DFT results

According to r2SCAN, tetragonal La$_{3}$N$_{5}$Nb$_{2}$Se$_{2}$ (103) (I4/mmm, tetragonal) (terminated by a half layer of La over Se) has an outer atoms move out from slab middle (La) of -0.44 Å.

At the r2SCAN+rVV10 level, spinel CdSc$_{2}$Se$_{4}$ (111) (terminated by a half layer of Sc over Cd) shows an outer atoms move out from slab middle (Sc) of -0.55 Å.

According to r2SCAN+U, monoclinic Ca$_{2}$MnO$_{6}$Ta (12-1) (P2$_{1}$/m, monoclinic) (terminated by a half layer of O over a half layer of O and 2 O) has an outer atoms move out from slab middle (O) of -0.18 Å.

According to r2SCAN, β-P$_{2}$Zn (001) (P2$_{1}$/c, monoclinic) (terminated by ZnP over ZnP and P) has an outer atoms move out from slab middle (P) of -0.43 Å and an outer atoms move out from slab middle (Zn) of -0.86 Å.